KAg<sub>2</sub>SbSe<sub>4</sub> (#121) was studied in PBEsol, where its calculated band gap equals 0.00 eV.
Within AM05, RhSn<sub>2</sub> (#140) ((001) plane strained biaxially by -1%) is found to have a calculated band gap of 0.00 eV. Experiment gives unstrained RhSn2 (C16, I4/mcm) a band gap of 0 eV (a metal, no gap).
Within sX-LDA, MgCN<sub>2</sub> (#166) (-2.4% axial strain in the [11-20] direction) is found to have a calculated band gap of 4.54 eV.
SrRu<sub>2</sub>S<sub>4</sub>O<sub>2</sub> (#5) ((001) plane strained biaxially by +1%) was studied in PBEsol+DMFT, where its calculated band gap equals 0.00 eV.